First-principles data

At the r2SCAN+rVV10 level, the calcium yttrium selenide CaY$_2$Se$_4$ (Imma, orthorhombic) (remark: without LO-TO splitting) shows an ω$_{max}$(Γ) of 239 cm⁻¹.

According to r2SCAN, Cu$_4$MnSi$_2$S$_7$ (C2, monoclinic) (remark: without LO-TO splitting) has an ω$_{max}$(Γ) of 536 cm⁻¹.

At the r2SCAN level, the gadolinium molybdenum nitride GdMoN$_3$ (C2/c, monoclinic) (remark: without LO-TO splitting) shows an ω$_{max}$(Γ) of 985 cm⁻¹.

At the r2SCAN level, the strontium germanide SrGe$_2$ (Pnma, orthorhombic) (remark: without LO-TO splitting) shows an ω$_{max}$(Γ) of 290 cm⁻¹.